Computed values

InAlO₃ (No. 12) | LDA | E_form: -2.53 eV atom⁻¹
Ga₄Se₃S (No. 156), Si_Ga center (site 3 of 4), dopant: Si, 25% | r2SCAN+D3(BJ) (remark: doubtful) | total spin magnetic moment of the cell: 0.118 Bohr magnetons | largest on-site spin moment: 0.023 Bohr magnetons
PbSe (Cmcm) | GGA-PBEsol (remark: doubtful: it includes the strain energy of another functional's geometry) | E_form: -0.49 eV atom⁻¹; vs measured: PbSe (Fm-3m): formation enthalpy = -99.997 kJ/mol
ullmannite NiSbS(001) surface, t_film = 8.8 Å | GGA-PBEsol | DOS within ~0.2 eV of E_F: 0.447 states/eV per atom